Within r2SCAN, orthorhombic CaBN [Pnma, #62] is found to have a volume of 14.3 Å³ per atom.

tetragonal SrAgO<sub>2</sub> [P4/mmm, #123] was studied in r2SCAN, where its volume equals 14.8 Å³ per atom.

rhombohedral Rh<sub>4</sub>As<sub>3</sub>Te<sub>5</sub> [R3, #146] was studied in r2SCAN, where its volume equals 20.7 Å³ per atom.

Within r2SCAN, tetragonal BaWO<sub>4</sub> [I4<sub>1</sub>/amd, #141] is found to have a volume of 19.3 Å³ per atom.

Within r2SCAN, orthorhombic Na<sub>4</sub>Ti<sub>11</sub>O<sub>24</sub> [Cmcm, #63] is found to have a volume of 12.1 Å³ per atom.

Ge2BrCl3 [P21] was studied in optB88-vdW, where its volume equals 27.1 Å³ per atom.

PdAl2 [Fm-3m] was studied in PBE, where its volume equals 17.5 Å³ per atom.

tetragonal CsFeAl<sub>2</sub> [P4/nmm, #129] was studied in PBEsol, where its volume equals 28.1 Å³ per atom.

Within r²SCAN+U, monoclinic Li<sub>5</sub>MgOF<sub>5</sub> [C2/m, #12] (NSP calculation) is found to have a volume of 8.4 Å³ per atom.

rhombohedral Mg<sub>2</sub>Cu<sub>3</sub>Zn [R-3m, #166] was studied in r2SCAN, where its volume equals 14.4 Å³ per atom.

Within r2SCAN, KAg3O2 [Ibam] is found to have a volume of 18.1 Å³ per atom.

LiAg2 [I4/mmm] was studied in r2SCAN, where its volume equals 16.2 Å³ per atom.